{"formula": "hexagonal close-packed Zr", "case": "+1.2% [112̄0] uniaxial strain", "xc": "GGA-PBEsol", "electron-phonon resistivity at 300 K [micro-ohm cm]": 52, "measured": "unstrained Zr (hcp, P63/mmc): resistivity 40 μΩ cm (293 K)"}
{"formula": "TiZrN₂", "sg": "P6̄m2", "case": "cell parameters taken from ZrMoN₂", "xc": "GGA-PBEsol", "electron-phonon resistivity at 300 K [micro-ohm cm]": 23}
{"formula": "CrB-type NbB", "case": "+1% [010] uniaxial strain", "xc": "r2SCAN meta-GGA", "electron-phonon resistivity at 300 K [micro-ohm cm]": 10, "measured": "unstrained NbB (CrB type, Cmcm): resistivity 64.5 μΩ cm (ceramic, hot-pressed)"}
{"formula": "Ni₂Ga₃", "sg": "P3̄m1", "xc": "GGA-PBEsol", "electron-phonon resistivity at 300 K [micro-ohm cm]": 7}